Calculated properties

r²SCAN, intrinsic part, bands filled at 300 K run on BiPtSe [P213] finished: spin Hall conductivity (r2SCAN) = 288 ħ/e S/cm
r²SCAN+rVV10 run on rhombohedral Ca2PCl(0001) surface [R-3m] finished: surface formation energy = 0.51 J/m^2
r²SCAN+rVV10 run on tetragonal Cd3BeS4 [I-42m] finished: G = 24 GPa, E = 64 GPa
DFT (r2SCAN) run on hexagonal TiReSi [P-62m] finished: density = 10.17 g cm⁻³, energy above the convex hull of competing phases = -222 meV atom⁻¹, cohesive energy = 6.42 eV/atom, density of states at the Fermi level = 0.21 per eV per atom
Boltzmann equation in PBEsol run on orthorhombic K2AuSb [Cmcm], temperature: 300 finished: mean relative phonon linewidth at 300 K (BTE, PBEsol) = 12.00 %
DFT (r2SCAN) run on monoclinic Li2ZrO3 [C2/m] finished: G = 45 GPa, E = 117 GPa
r²SCAN+rVV10 run on cubic Sc4Sb3 [I-43d] finished: G = 42 GPa, E = 107 GPa
hybrid DFT (HSE06) run on orthorhombic Ga2AlN3 [Imm2] finished: magnetization M = 0.00 μB per atom
DFT (r2SCAN) run on tetragonal Ag2CdSnTe4 [I-42m] finished: G = 13 GPa, E = 36 GPa
hybrid DFT (HSE06) run on orthorhombic BaCu(AsO4)F [P212121], temperature: 300 (remark: without scattering by spins) finished: HSE06 BTE lattice thermal conductivity κL in the best-conducting direction at 300 K = 1.13 W/m-K, mean phonon thermal conductivity κph at 300 K for isotopically pure material (Boltzmann transport, HSE06) = 1.02 W/m-K, aa component of the lattice thermal conductivity tensor at 300 K (phonon Boltzmann equation, DFT-HSE06) = 0.79 W/m-K, HSE06 phonon thermal conductivity in the b direction at 300 K from Boltzmann transport theory = 1.12 W/m-K, lattice thermal conductivity along the c axis at 300 K (BTE, HSE06) = 1.13 W/m-K
DFT (r2SCAN) run on tetragonal YNi2B2C(213) surface [I4/mmm], non-spin-polarized finished: surface formation energy = 2.04 J/m^2
r²SCAN+rVV10 run on trigonal La4Si2I3 [P-3m1] finished: magnetization M = 0.00 μB per atom
PBE0 run on BaLu2O4 [Pnma] (remark: without LO-TO splitting) finished: highest-frequency Γ mode without LO–TO splitting = 585 cm^-1
DFT (r2SCAN) run on tetragonal Ce3GeO8 [I-42m] finished: G = 52 GPa, E = 141 GPa
r²SCAN+U run on Ba8Gd4Cu12O27 [C2/m] finished: average volume per atom = 13.9 Å³/atom
DFT (r2SCAN) run on LaPt2Si [Cmcm] finished: average volume per atom = 20.0 Å³/atom